Calculated properties

compound; space group; functional; net moment [μB/atom]
molybdenum tetrachloride; C2/m, no. 12; r2SCAN+rVV10; 0.20